{"formula": "Sr3GeO5", "sg": "#140", "case": "Ga-on-Ge substitution, 1/4 substitution", "xc": "PBEsol", "M_tot per cell [μB]": 1, "maximum spin magnetic moment on a single atom [μB]": 0.220}
{"formula": "Ru2IrCo2", "sg": "#160", "case": "Au-on-Co substitution (next to 6 Co and 6 Ru), Au doping level: 25%", "xc": "PBEsol", "remark": "doubtful", "M_tot per cell [μB]": 3.449}
{"formula": "Cs2NbSBr5", "sg": "#107", "case": "neutral Br-site vacancy (site 1 of 2), 36-atom supercell", "xc": "optB86b-vdW", "remark": "doubtful: the moment doesn't fit the electron count, so bands are partly filled on this k-mesh", "M_tot per cell [μB]": 0.777, "maximum spin magnetic moment on a single atom [μB]": 0.479}
{"formula": "Ga2TeSe", "case": "neutral Ga-on-Te antisite in a sheet, 32-atom cell", "xc": "r2SCAN+D3(BJ)", "M_tot per cell [μB]": 1, "maximum spin magnetic moment on a single atom [μB]": 0.130}
{"formula": "Ni2SiO4", "sg": "#227", "case": "Be-on-Ni substitution, Be doping level: 12.5%", "xc": "r2SCAN", "M_tot per cell [μB]": 14, "maximum spin magnetic moment on a single atom [μB]": 1.678}
{"formula": "Li2O", "sg": "Pnma", "case": "P substituting for O, 12.5% P", "xc": "r2SCAN+D3(BJ)", "M_tot per cell [μB]": 1, "maximum spin magnetic moment on a single atom [μB]": 0.325}
{"formula": "Ac2CoCuO6", "sg": "C2/m", "case": "neutral Co vacancy, 40-atom cell", "xc": "PBEsol", "remark": "doubtful", "M_tot per cell [μB]": 5.623}
{"formula": "ZrVAt6", "sg": "P-31m", "case": "neutral Zr interstitial, 24-atom cell", "xc": "PBEsol", "remark": "doubtful: the moment doesn't fit the electron count, so bands are partly filled on this k-mesh", "M_tot per cell [μB]": 10, "maximum spin magnetic moment on a single atom [μB]": 2.308}
{"formula": "CoO8Cl2", "case": "Br-on-Cl substitution in a sheet, 1/6 substitution", "xc": "PBEsol+U", "M_tot per cell [μB]": 9, "maximum spin magnetic moment on a single atom [μB]": 2.759}
{"formula": "pyrite-type PtN2", "case": "Mn-on-Pt substitution, Mn doping level: 25%", "xc": "r2SCAN+SOC", "M_tot per cell [μB]": 3.001, "maximum spin magnetic moment on a single atom [μB]": 3.248, "largest single-atom μ_orb (magnitude) [μB]": 0.003}
{"formula": "β′-MoO3", "sg": "#14", "case": "Au-on-Mo substitution (6-fold site), 1/8 substitution", "xc": "r2SCAN+rVV10", "M_tot per cell [μB]": 1, "maximum spin magnetic moment on a single atom [μB]": 0.805}
{"formula": "BaMnCO3F2", "sg": "P63/m", "case": "neutral Mn vacancy, 48-atom cell", "xc": "GAM", "M_tot per cell [μB]": 23, "maximum spin magnetic moment on a single atom [μB]": 4.462}
{"formula": "SrRuO3", "sg": "I4/mcm", "case": "In substituting for Sr, 1 in 8", "xc": "HSE06", "M_tot per cell [μB]": 15, "maximum spin magnetic moment on a single atom [μB]": 1.207}
{"formula": "LiSrCrF6", "sg": "P312", "case": "neutral F vacancy, 27-atom cell", "xc": "PBEsol", "M_tot per cell [μB]": 10}
{"formula": "ordered In0.25Ga0.375Al0.375P", "sg": "#6", "case": "Si-on-Al substitution (site 2 of 3), 1/6 substitution", "xc": "r2SCAN", "remark": "doubtful: the moment doesn't fit the electron count, so bands are partly filled on this k-mesh", "M_tot per cell [μB]": 0.554, "maximum spin magnetic moment on a single atom [μB]": 0.071}
{"formula": "LiH2AsOF6", "sg": "#74", "case": "neutral H-site vacancy, 44-atom supercell", "xc": "OFR2", "M_tot per cell [μB]": 1}